Calculated properties

We ran r2SCAN ΔSCF on HSE06 geometries on a Si atom (bonded to 3 O at 1.63 to 1.64 Å and 1 Si at 2.38 Å; 1.4 Å from the defect's centre; 2.4 Å into the amorphous SiO2 from the interface) at an O vacancy (charge 0; 2.2 Å into the amorphous SiO2 from the interface) in a stack of SiO2 on Si(111) (remark: atoms' shifts narrowly missed their lab check; one small model of the interface; the frozen core made Si's shifts 12% too large in test molecules; includes this model's interface dipole) and found that its core-level Si 2p binding-energy shift (relative to the mean line inside the Si without the defect) is 2.91 eV.